We ran WC on a freestanding sheet of ordered InTe0.25Se0.5S0.25 and found that its calculated smallest direct gap is 1.267 eV. When Zr4CdAlC2 in #187 (biaxially strained by -0.75% in the (0001) plane) is calculated with DFT (PBE), the density of states within about 0.2 eV of the Fermi level is 0.581 states/eV per atom, the energy relative to the unstrained cell is 2.089 meV/atom and the mean in-plane stress, positive in tension is -2.155 GPa.